Calculated properties

gadolinium monosilicide in Pnma | HISS | DOS within ~0.2 eV of EF 0.496 states/eV per atom | near-EF spin polarization -26.36 % | largest local spin magnetic moment μ_spin 7.233 Bohr magnetons
Ti₆Ni₇ in R-3m, (10-11) facet, slab thickness = 12.1 Å | HSE06 | DOS within ~0.2 eV of EF 0.736 states/eV per atom